r2SCAN meta-GGA predicts that an O atom (bonded to 2 In and 2 Zn; 3.13 Å from the defect) at an O vacancy holding one H (charge +1; as H on metal; the missing O was bonded to 2 In, 1 Ga and 1 Zn; nearest metals Ga at 1.6 Å, Zn at 2.0 Å, In at 2.2 Å, In at 2.6 Å and Zn at 3.3 Å) in amorphous InGaZnO4 (cooled at 3 K/ps) (remark: not checked against measurements; a learned potential made the glass; without the cell's charged background, about 0.2 eV higher per unit of positive charge; with the core hole its sign may differ) has an initial-state O 1s core-level binding energy shift relative to the O average in the defect-free film of 0.41 eV and an O 1s binding energy shift in the initial-state approximation, relative to the same atom without the defect of 0.07 eV.
r²SCAN ΔSCF on r²SCAN+rVV10 geometries predicts that an N atom (in C5H9N2, which has no bond to the surface; bonded to 3 C; one of 2 alike) of reacted 1,3-dimethylimidazol-2-ylidene (turned into C5H9N2 (with H from the slab, with no bond to the surface)) on amorphous SiO2 with 4.1 OH groups/nm² (coverage 0.69 per nm²) (remark: not checked against measurements; one small patch, and a learned potential made the glass; the surface is metastable, as it has a lower form; other products may be lower) has a core-level N 1s binding-energy shift (relative to N bonded to 3 C in gaseous IMe) of 1.87 eV, an initial-state part of the N 1s shift (relative to N bonded to 3 C in gaseous IMe) of 2.50 eV and a final-state (screening) part of the N 1s shift (relative to N bonded to 3 C in gaseous IMe) of -0.63 eV.
HSE06 on r²SCAN+rVV10 geometries predicts that an α-In2Se3-structured In2S3 single layer (at +4% biaxial strain, relaxed from a polar start, fourfold metal below and sixfold above) (remark: not checked against measurements) has a VBM at K relative to the vacuum level above of -7.816 eV and a conduction band minimum at Γ relative to the top vacuum level of -6.020 eV.
HSE06 hybrid DFT gives a pair made of interstitial H and Sr substituting for Hf in monoclinic HfO2 (net spin 1 μB at charge -2 and 0 μB at charge -3) (remark: one charge is never the lowest (negative U); the pair isn't bound at some charges; the host also self-traps holes; such energies were too low in their lab check) a vertical optical emission energy, defect to valence band, charge -3 before capture of 1.20 eV and an E_opt (vertical), hole photoionization to the valence band from charge -2 of 5.09 eV.
r2SCAN meta-GGA gives a Ga atom (neighbours O at 1.84, 1.89, 2.03 and 2.13 Å; H at 1.62 Å; nearest metal Zn at 2.83 Å; 1.62 Å from the defect) at an O vacancy holding one H (charge +1; as H on metal; the missing O was bonded to 3 Ga and 1 Zn; nearest metals Ga at 1.8 Å, Ga at 2.2 Å, Ga at 2.3 Å, Zn at 2.3 Å and Ga at 2.9 Å) in a-InGaZnO (In:Ga:Zn = 1:3:2) (remark: such values missed their lab check; a learned potential made the glass; the sign means little, as η is near 1) a ⁷¹Ga C_Q of 20.9 MHz and an EFG asymmetry parameter η of 0.94.
PBE0-D3(BJ) gives the gas-phase reaction BH2(NEt2) → BH3 + EtN=CHMe (remark: not checked against measurements; the saddle lies below the separated products) an enthalpy of activation at 298 K (one step) of 199.6 kJ/mol and a ΔS‡ (298 K, 1 bar), one step of 0 J/(mol K).
B2GP-PLYP-D3(BJ)//ωB97X-D3(BJ) predicts that cleavage of the WF4–Cl bond in gas-phase WF4Cl (remark: not checked against measurements) has a bond dissociation energy D_0 of 3.26 eV.
transition-state theory on optB88-vdW//r²SCAN+rVV10 gives the reaction N-H* + MoCl5 → N-MoCl4* + HCl at a full inhibitor layer of pivalic acid (bound by tBuCOOH + NH2* → C5H9O2* + NH3; 3.4 per nm²), less one molecule per cell, on amorphous Si3N4 with 4.3 NH2 and 4.3 NH per nm² (1.16 nm² cell, gas at 10 Pa) (remark: not checked against measurements; from a constrained structure, not a true saddle; its edge-sharing tetrahedra may be unusually reactive; one patch of a glass that a learned potential made; the slab has a lower form; the true top may be higher; with estimated vibrations) an Arrhenius Ea of the reaction from the adsorbed state at 400 °C of 0.45 eV, a log10 of the rate constant from the adsorbed state in s⁻¹ at 400 °C of 9.8 and a log10 γ (γ = reaction probability per collision) at 400 °C of -1.0.
r²SCAN+rVV10 predicts that Zn-Ti co-doped wurtzite AlN with 12.5% Zn and 12.5% Ti on the cation sites (stress-free, one quasi-random Al36Zn6Ti6N48 cell) has a basal-plane static dielectric constant at fixed strain of 9.36 and an ε33^S (static) of 12.00.
r2SCAN meta-GGA predicts that Al in Fm-3m (in uniaxial strain normal to (110), lateral lattice held) has a true stress at 1.2% tensile strain of 1.71 GPa, a true stress at 3% tensile strain of 3.89 GPa, a true stress at 6% tensile strain of 6.75 GPa, a true stress at 9% tensile strain of 8.68 GPa, a true stress at 12% tensile strain of 9.99 GPa and a true stress at 15% tensile strain of 10.8 GPa.
r²SCAN on HSE06 geometries gives Ru substituting for Zn in wurtzite ZnO (charge +1, spin 5/2, about C3v symmetry, nucleus: O with 3 Zn at 2.02 Å and 1 Ru at 2.05 Å, 2.05 Å from the atom with the most spin, mean of 4 alike) a ¹⁷O quadrupole coupling constant of -0.15 MHz and a spin density integrated over the atom's Voronoi cell of 0.284 electrons.
scalar-relativistic MP2 gives the P–Pd pair (neutral atoms, isolated) (lowest electronic state found, relative to the separate atoms) (remark: not checked against measurements) a pair interaction energy at an interatomic distance of 0.6 Å of 728.3 eV, a pair interaction energy at an interatomic distance of 0.7 Å of 443.6 eV, a pair interaction energy at an interatomic distance of 0.8 Å of 275.8 eV, a pair interaction energy at an interatomic distance of 0.9 Å of 166.1 eV, a pair interaction energy at an interatomic distance of 1 Å of 99.39 eV and a pair interaction energy at an interatomic distance of 1.1 Å of 59.73 eV.
DFT (PBEsol) predicts that the (3 -1 1) surface of cubic NiAl in #221 (unreconstructed, vicinal to Al-ended (100), third lowest-energy edge termination in PBEsol at midway chemical potentials, whose least coordinated atom is Al with 4 neighbours, with 1 more Al atom per period than the crystal and its terraces would have) (remark: not checked against measurements) has an E_surf (chemical potentials midway between the pure elements' limits) of 2.76 J/m2.
ωB97M-V//PBE0-D3(BJ) predicts that the gas-phase reaction Ti(NMe2)4(PMe3) → Ti(NMe2)4 + PMe3 (remark: not checked against measurements) has a ΔH_diss(298 K) of the bond of 18.5 kJ/mol, a reaction Gibbs energy, ΔrG, at T = 298 K and p = 1 bar of -35 kJ/mol, a reaction Gibbs energy, ΔrG, at T = 500 K and p = 1 bar of -72 kJ/mol and a reaction Gibbs energy, ΔrG, at T = 700 K and p = 1 bar of -107 kJ/mol.
HSE06 on r²SCAN geometries predicts that Ga-substituted Ge (Fd-3m, dopant site fraction 3.12%, dopant density 1.4×10²¹ cm⁻³) (periodic array of neutral dopants, at the undoped r2SCAN lattice, no spin-orbit coupling, conduction band edge taken at L) (remark: not checked against measurements) has a VBM energy of the doped crystal relative to the pristine VBM, after alignment at the host cores of 0.154 eV, a spectral weight retained by the valence band edge of 98 %, a gallium character of the valence band edge of 4.0 %, a CBM shift upon doping, with host-core alignment of 0.103 eV, a remaining spectral weight at the bottom of the conduction band of 97 % and a CBM weight on Ga of 2.2 %.
harmonic transition-state theory on optB88-vdW//rev-vdW-DF2 predicts that the reaction Ru(dmbd)(CO)3* → Ru(CH3C(CH)C(CH2)CH3)(CO)3* + H* on Ru/Si-terminated CsCl-type RuSi(110) precovered with 1.2 dmbd per nm² (1.7 nm² cell, dmbd: 2,3-dimethylbutadiene) (remark: the same calculation in rev-vdW-DF2 missed its lab check on clean surfaces' barriers; may be too fast, as any rise to the separated fragments isn't counted) has a log10 of the forward rate constant in s⁻¹ at 200 °C of 1.0, a log10 of the forward rate constant in s⁻¹ at 300 °C of 3.1, a log10 of the forward rate constant in s⁻¹ at 400 °C of 4.5 and a log₁₀ of the reaction probability per gas-surface collision at 300 °C, without blocking by the layer of -6.5.
r2SCAN meta-GGA gives an O atom (bonded to 2 In and 1 Ga; 3.46 Å from the defect) at interstitial H (charge -1; as H on metal; nearest metals In at 1.8 Å, In at 2.0 Å, Ga at 3.3 Å, Ga at 3.4 Å and Ga at 3.5 Å) in non-crystalline In-Ga oxide of metal composition In:Ga = 3:1 (remark: such values missed their lab check; a learned potential made the glass; usually not the lowest form at this charge; includes a lasting rearrangement of the glass) a C_Q (e²qQ/h) of ¹⁷O of 5.26 MHz and an EFG asymmetry parameter η of 0.32.
one-shot HSE06 on r²SCAN+rVV10 orbitals and geometries predicts that a (010) slab in vacuum with 3 cation layers cleaved from bulk θ-Al2O3 (space group C2/m) (indexed on a 11.8 × 2.9 × 5.6 Å cell, bare) (remark: not checked against measurements; the film left that phase as it relaxed, and what it became depends on the search) has a slab energy in excess of the bulk crystal divided by the total area of both surfaces of 1.178 J/m2 and an energy relative to the bulk α (corundum, R-3c) phase of 830.5 meV per cation.
transition-state theory on r²SCAN+rVV10 gives the reaction Ge2H6(g) → GeH3* + GeH3* (dissociative adsorption; GeH3 goes to the Si atom and GeH3 to the As atom) at the two atoms of one dimer (bare Si and bare As) on otherwise H-passivated Si(001)-2×1 surface (2.36 nm² cell) (remark: this method missed its lab check on barriers) a log10 of the rate coefficient in s⁻¹ for crossing the barrier out of the adsorbed state at 800 °C of 10.0 and a log10 of the rate coefficient in s⁻¹ for crossing the barrier out of the adsorbed state at 1000 °C of 10.4.
CCSD(T)//ωB97X-D3(BJ) predicts that dissociative electron capture by gaseous IrH(CO) to form the IrH⁻ anion and neutral CO (remark: not checked against measurements) has a thermochemical threshold at 0 K of 1.03 eV.
RPBE predicts that Al at the Σ5 (210)[001] symmetric tilt grain boundary in bcc Mo (1.13 solute atoms per nm²) (remark: the same calculation in r2SCAN missed its lab check) has a segregation energy at the most stable site, relative to the most stable site in bulk Mo (negative = bound) of -0.25 eV.
ωB97M-V//ωB97X-D3(BJ) gives an intermediate of the gas-phase ligand exchange ZrCl4 + BH3 → ZrHCl3 + BH2Cl (singlet, with both the old and the new bonds) (remark: not checked against measurements) an enthalpy at 298 K with respect to the infinitely separated reactants of -73.0 kJ/mol.
r²SCAN-D4//ωB97X-D3(BJ) gives the gas-phase dissociative electron attachment e⁻ + i-C3F7I → CF3CFICF2 + F⁻ (parent molecule: heptafluoro-2-iodopropane) (remark: not checked against measurements) a thermochemical threshold at 0 K of 1.68 eV.
transition-state theory on r²SCAN+rVV10 gives the reaction Hf(OtBu)4 → C16H35HfO4* + H* (by C-H scission; Hf(OtBu)4 = tetrakis(tert-butoxo)hafnium) at a full inhibitor layer of aniline (bound by aniline → C6H6N* + ½ H2; 1.9 per nm²) on bare (0001) face of ruthenium (1.57 nm² cell, gas at 10 Pa) (remark: not checked against measurements; with estimated vibrations) a log10 of the prefactor of the reaction from the adsorbed state in s⁻¹ at 250 °C of 12.7 and a log10 of the rate constant from the adsorbed state in s⁻¹ at 250 °C of 3.3.